DFT results

Compound	Symmetry	Method	Result
monoclinic MnSb2O6Se	No. 15	r²SCAN+U	absolute value of the nuclear quadrupole coupling constant of antimony 445 MHz; maximum antimony nuclear quadrupole resonance (NQR) frequency 132 MHz; Vzz at the Se nucleus -38.2 ×10²¹ V/m²; Se-site field-gradient asymmetry parameter 0.66
rhombohedral LaHBrF	No. 166	r²SCAN+rVV10	absolute value of the nuclear quadrupole coupling constant of hydrogen 0.029 MHz; maximum hydrogen nuclear quadrupole resonance (NQR) frequency 0.022 MHz; Vzz at the Br nucleus -0.60 ×10²¹ V/m²; Br-site field-gradient asymmetry parameter 0.00; absolute value of the nuclear quadrupole coupling constant of bromine 4.44 MHz; maximum bromine nuclear quadrupole resonance (NQR) frequency 2.22 MHz